First-principles data

When tetragonal La6MgZn (P4/mmm) is calculated with PET-OMAD-S (machine-learned potential), the lowest ω_opt(Γ) (< 0 if imaginary) is -41.44 cm^-1.

When rhombohedral Al2InScSe6 (R3) is calculated with MACE-MPA-0 (machine-learned potential), the lowest ω_opt(Γ) (< 0 if imaginary) is 62.50 cm^-1.

We ran MEAM (force field) on hcp Y (P63/mmc) (-0.75% uniaxial strain along [11-20]) and found that its lowest ω_opt(Γ) (< 0 if imaginary) is 97.12 cm^-1.

We ran MACE-MPA-0 (machine-learned potential) on anti-Ruddlesden–Popper Ca4As2O (I4/mmm) (+2% uniaxial strain along [001]) and found that its lowest ω_opt(Γ) (< 0 if imaginary) is 39.12 cm^-1.

When WC-type NbN (P-6m2) (at 8 GPa) is calculated with GGA-PBEsol, the lowest ω_opt(Γ) (< 0 if imaginary) is 546.4 cm^-1.

We ran MACE-MPA-0 (machine-learned potential) on cubic Ru3Ta (Pm-3m) and found that its lowest ω_opt(Γ) (< 0 if imaginary) is 68.31 cm^-1.

We ran r²SCAN on orthorhombic AlN4Sc3 (Cmmm) (+2% axial strain in the [001] direction) and found that its lowest ω_opt(Γ) (< 0 if imaginary) is 162.2 cm^-1.

We ran GGA-PBE on wurtzite SZn (+2.4% equibiaxial strain in (0001)) and found that its lowest ω_opt(Γ) (< 0 if imaginary) is 69.89 cm^-1 and its mean clamped-ion dielectric constant is 5.878. Experimentally, unstrained SZn (phase not stated) has an electronic permittivity of 5.13 (single crystal, square of refractive index extrapolated to long wavelength, prism refraction).

When trigonal CdMgSSe (P3m1) is calculated with MACE-MPA-0 (machine-learned potential), the lowest ω_opt(Γ) (< 0 if imaginary) is 58.99 cm^-1.

We ran GGA-PBEsol on rhombohedral Mg2SSe (R-3m) (-2.4% equibiaxial strain in (11-20)) and found that its lowest ω_opt(Γ) (< 0 if imaginary) is 140.6 cm^-1.

When trigonal Hg2S3SeZn2 (P3m1) is calculated with LDA, the lowest ω_opt(Γ) (< 0 if imaginary) is 23.88 cm^-1.

We ran MACE-MPA-0 (machine-learned potential) on CsLaO2 (P4mm) (remark: doubtful: it relaxed to a cell whose proportions differ from the given one's by over 8%) and found that its lowest ω_opt(Γ) (< 0 if imaginary) is 84.61 cm^-1.